SiO2/Si(110), Si atom (bonded to 3 Si at 2.35 to 2.41 Å; 2.1 Å from the defect's centre; 3.0 Å into the Si from the interface) at a Si vacancy (charge -1; spin moment 1 μB; 4.8 Å into the Si from the interface) in a stack by r2SCAN ΔSCF on HSE06 geometries (remark: atoms' shifts narrowly missed their lab check; one small model of the interface; the mean of any spin-split line; includes a move of the unpaired electrons, which photoemission may not show; the frozen core made Si's shifts 12% too large in test molecules) -> core-level Si 2p binding-energy shift (relative to the same atom without the defect) -1.05 eV